Calculated properties

| crystal | symmetry | method | result |
|---|---|---|---|
| Ni₂Mg₃La₃ | C2/m | r2SCAN | optical dielectric constant (real part, 633 nm) -3.4; ε_2 at 633 nm 18 |
| NaLiZnS2 | P3m1 | r2SCAN | mean Bader charge on sodium atoms 0.86 e; mean Bader charge on lithium atoms 0.87 e; mean Bader charge on zinc atoms 0.90 e; mean Bader charge on sulfur atoms -1.32 e |
| SnTiRu₂ | P4/mmm | r2SCAN | formation energy per atom -0.56 eV atom⁻¹ |
| Fe₃MnW₂ | P6₃/mmc | r2SCAN | volume per atom 12.6 Å³ per atom |
| CaYbCN₂Br₂ | Cm | r2SCAN | effective mass of electrons along the crystallographic a axis 1.1 m_0; m_e*[010] 1.2 m_0; electron effective mass perpendicular to the ab plane 2.4 m_0 |
| Zn₃LuP₃ | P6₃/mmc | r2SCAN | basal-plane hole effective mass 0.35 m_0; hole mass parallel to the c-axis 0.78 m_0 |
| PdFeTi₆ | C2/m | r2SCAN | CIELAB lightness 80; CIELAB a* (+ red, − green) 1; CIELAB b* 0.00; CIELAB chroma 1 |
| Zn₅NiY₂ | Cmcm | r2SCAN | volume per atom 17.9 Å³ per atom |